First-principles data

Formula & System & Functional & Remark & Result \\
\hline
baddeleyite-type HfO2 & complex of the H interstitial and the N interstitial, total spin moment of 1 μB in the +1 charge state and 0 μB in the 0 charge state, with a metastable structure in the +1 charge state & HISS & one charge is never the lowest (negative U); the host also self-traps holes; such barriers missed their lab check, and real ones can be far lower & Marcus hole-capture barrier, q = 0 0.00 eV \\
Si-I & complex of S at a substitutional site and the H interstitial, total magnetic moment 0 μB for q = +1 and 1 μB for q = 0 & HSE06 hybrid DFT & depends on the cell's size; such barriers missed their lab check, and real ones can be far lower & Marcus barrier for electron capture in charge state +1 0.00 eV \\